Simulation summary

Q: What does HSE06 hybrid DFT give for a (100)-oriented Ag₂Bi₂Sr surface (P4/nmm) (7.1 Å thin film)?
A: The calculated E_gap is 0.00 eV.